First-principles data

According to rev-vdW-DF2//r2SCAN+rVV10, the reaction SiH3* → SiH2* + H* (decomposition of an adsorbed fragment; the group's H moves to a surface Ga atom that is three or more bonds from its site, and its Si atom bonds to a surface N atom that is two bonds from its site) at two bonded surface atoms (Ga-H and N-SiH3) on otherwise adsorbate-free GaN(10-10) surface (1.32 nm² supercell) (remark: r2SCAN+rVV10 missed its lab check on barriers) has an activation barrier of 1.21 eV and a backward reaction barrier of 0.60 eV.
According to HSE06-D3(BJ)//r2SCAN+rVV10 with a CCSD(T) cluster correction, the etch step (*N)2(*NH)SiCl + HF(g) → (*N)2(*NH)SiF + HCl(g) (HF replacing Cl) on β-Si3N4(0001) with 6.0 NH2 and 6.0 NH per nm² (1.50 nm² cell) (remark: r2SCAN+rVV10 missed its lab check on barriers) has a ΔE‡ relative to the adsorbed reactants of 2.08 eV.
According to HSE06-D3(BJ)//r2SCAN+rVV10, the etch step (*O)SiF3 + HF(g) + MeOH(g) → *OH + CH3OH(g) + SiF4(g) (HF breaking the last Si-O back bond, with MeOH as the proton's relay; once the site has reacted with 2 HF) on amorphous SiO2 surface bearing 4.1 OH per square nanometer (at the Si atom initially coordinated to three F at 1.56, 1.57 and 1.57 Å and one O at 1.60 Å, breaking the 1.60 Å bond, 1.45 nm² supercell) (remark: r2SCAN+rVV10 missed its lab check on barriers; a higher saddle may lie on the way; a lower path may exist; one patch of a glass that a learned potential made; one site of one small amorphous model; the saddle covers only a later part of the step; the surface is metastable, as it has a lower form) has a reaction barrier relative to the initial structure of the pathway of 0.87 eV and a saddle-point energy relative to the separated-reactant asymptote of -0.40 eV.
According to rev-vdW-DF2//r2SCAN+rVV10, the reaction O-H* + AlMe3 → O-AlMe2* + CH4 (first ligand exchange) on TiN(111) with a complete O layer at the next N layer's sites and H on 1/3 of the O (0.93 nm² supercell) (remark: r2SCAN+rVV10 missed its lab check on barriers) has a forward reaction barrier from the adsorbed state of 0.18 eV, a ΔETS with reactants at infinite separation as reference of -1.28 eV and a reverse activation energy from the adsorbed products of 0.78 eV.
At the HSE06-D3(BJ)//r2SCAN+rVV10 level, the reaction H* + H* → H2(g) (recombinative desorption) at two top atoms that face each other across a trough (Si-H and Si-H) on Si(110) surface with H termination (1.25 nm² supercell) (remark: r2SCAN+rVV10 missed its lab check on barriers) shows an activation barrier of 2.35 eV and a reverse activation energy from the adsorbed products of 0.08 eV.
At the rev-vdW-DF2//r2SCAN+rVV10 level, the etch step *PH2 + *PH → *P + PH3(g) (PH3 forming from PH2 and a neighbouring PH; once the site has reacted with 3 HBr) on unpassivated GaP(110) surface (cell area 1.25 nm²) (remark: not checked against measurements; the initial surface may have a lower form) shows an energy barrier of 1.86 eV.
At the HSE06-D3(BJ)//r2SCAN+rVV10 level, the reaction H* + H* → H2(g) (recombinative desorption) at two bonded surface atoms (Al-H and As-H) on otherwise adsorbate-free AlAs(110) (cell area 1.36 nm²) (remark: r2SCAN+rVV10 missed its lab check on barriers; a higher saddle may lie on the way) shows an activation energy of 1.24 eV and a reverse activation energy relative to the adsorbed products of 1.11 eV.
According to rev-vdW-DF2//r2SCAN+rVV10, the reaction O-H* + Si2Cl6 → O-Si(SiCl3)Cl2* + HCl (first ligand exchange; SiCl3 = trichlorosilyl) on hydroxylated m-HfO2(-111) with 2.3 terminal OH, 2.3 bridging OH and 2.3 H2O per nm² (cell area 1.31 nm²) (remark: r2SCAN+rVV10 missed its lab check on barriers; other bonds change too; the saddle covers only part of the step) has a forward barrier relative to an intermediate of 0.26 eV, a saddle-point energy relative to the reactant asymptote of -0.34 eV, a barrier for the reverse step from an intermediate of 0.96 eV and an effective barrier with desorption included (largest climb from any state to a later one along the reaction path) of 0.71 eV.
According to r2SCAN+rVV10, the reaction Al(CH3)3(g) + H* → Al(CH3)2* + CH4(g) (exchange with a surface group; the molecule's C atom bonds to the surface group's H atom, and the rest of the molecule stays on the surface) at a surface N adatom on H-covered InN(0001)-2×2 with N adatoms (1.30 nm² cell) (remark: not checked against measurements) has an energy barrier measured from an intermediate of 1.76 eV, a ΔETS with reactants at infinite separation as reference of -0.85 eV and a ΔE‡_rev (referenced to an intermediate) of 1.13 eV.
According to ωB97M-V//r2SCAN+rVV10, the reaction C2H5* + H* → C2H6(g) (recombinative desorption) at two bonded surface atoms (In-C2H5 and Sb-H) on otherwise adsorbate-free InSb(110) surface (1.80 nm² supercell) (remark: r2SCAN+rVV10 missed its lab check on barriers) has an activation barrier of 1.54 eV and a reverse activation energy from the adsorbed products of 2.45 eV.
At the RPBE//r2SCAN+rVV10 level, the reaction AsH2* → AsH* + H* (decomposition of an adsorbed fragment; the group's H moves to a surface Ge atom that is bonded to its site, and its As atom bonds to a surface Ge atom that is bonded to its site) at neighbouring atoms of two dimers in one row (Ge-AsH2 and Ge-H) on otherwise clean Ge(001)-2×1 (2.56 nm² cell) (remark: r2SCAN+rVV10 missed its lab check on barriers) shows an activation barrier of 0.58 eV and a backward reaction barrier of 0.62 eV.
According to RPBE//r2SCAN+rVV10, the etch step (*N)(*O)2Si(NH2) + HF(g) + H2O(g) → (*O)2SiF(NH2) + *NH + H2O(g) (HF breaking the Si-N back bond, with H2O as the proton's relay) on a-Si2N2O (1.7 NH2 nm⁻², 3.4 OH nm⁻², 3.4 NH nm⁻²) (attack on the 1.72 Å bond of the Si with pre-reaction bonds to O (1.63, 1.64 Å) and N (1.71, 1.72 Å), in a cell of 1.18 nm²) (remark: r2SCAN+rVV10 missed its lab check on barriers; a higher saddle may lie on the way; its edge-sharing tetrahedra may be unusually reactive; one patch of a glass that a learned potential made; one site of one small amorphous model; the surface is metastable, as it has a lower form) has a ΔE‡ relative to the adsorbed reactants of 1.45 eV, a saddle-point energy relative to the separated-reactant asymptote of 0.55 eV and an activation energy Ea of the reverse reaction from an intermediate of 1.04 eV.
According to HSE06-D3(BJ)//r2SCAN+rVV10, the reaction PH2C(CH3)3(g) → PHC(CH3)3* + H* (dissociative adsorption; PHC(CH3)3 goes to the Ga atom and H to the As atom) at two bonded surface atoms (bare Ga and bare As) on clean GaAs(111)A-2×2 (1.66 nm² cell) (remark: r2SCAN+rVV10 missed its lab check on barriers) has a forward reaction barrier from the adsorbed state of 1.43 eV, a ΔETS with reactants at infinite separation as reference of 0.34 eV and a backward reaction barrier of 0.91 eV.
According to RPBE//r2SCAN+rVV10, the reaction CoCp2 → Co(C5H5)* + C5H5* (dissociative adsorption) on bare W(110) (1.13 nm² cell) (remark: r2SCAN+rVV10 missed its lab check on barriers; a higher saddle may lie on the way; the saddle covers only a later part of the step) has an energy barrier measured from an intermediate of 0.33 eV and a ΔETS with reactants at infinite separation as reference of -0.67 eV.
At the r2SCAN+rVV10 level, the reaction CoCp(CO)2 → Co(C5H5)(CO)* + CO* (dissociative adsorption) on clean (111) surface of Au (1.16 nm² supercell) (remark: this method missed its lab check on barriers) shows a forward reaction barrier from the adsorbed state of 0.65 eV, a ΔETS with reactants at infinite separation as reference of -0.46 eV, a backward reaction barrier of 0.17 eV and a ΔE‡_overall, largest rise from any state to a subsequent one of 0.65 eV.
At the rev-vdW-DF2 on r2SCAN+rVV10 geometries level, the reaction Zn-O + NH3 → Zn-NH2 + H-O of one molecule with one Zn-O bond in InGaZnO4 with an amorphous structure (one representative 1.97 Å Zn–O bond, attacked Zn bonded to 5 O, leaving O bonded to 1 Ga, 1 Zn and 1 In at 99° and 126° to the bond) (remark: barely checked against measurements; a learned potential made the glass; other bonds change too; probably about 0.2 eV too low, to judge by coupled cluster on molecules; the search is unsure in glasses with a metal; includes the molecule's move from another atom, where it may react more easily; the attacked bond doesn't fully break) shows a barrier height from the molecule's lowest-energy configuration adjacent to the bond of 1.32 eV.